Simulation summary

According to PET-OMat-S+D3(BJ) (machine-learned potential), Se incorporated on the Te sublattice (site 2 of 4) in CdHg<sub>2</sub>Te<sub>3</sub> (Pmm2, orthorhombic) (1/12 substitution) has a substitution energy of -0.11 eV.
At the r²SCAN level, Si incorporated on the Ge sublattice in CaPtGe (P31m, trigonal) (1/9 substitution) shows a substitution energy of -0.02 eV.
According to LDA, Cl incorporated on the Si sublattice in B20 RuSi (1/16 substitution) (remark: doubtful: it includes the strain energy of another functional's geometry) has a substitution energy of 3.63 eV.
At the r²SCAN level, Cd incorporated on the Ca sublattice (14-fold site) in Ca<sub>5</sub>MgGa<sub>2</sub> (Fmmm, orthorhombic) (1/20 substitution) shows a substitution energy of 0.07 eV.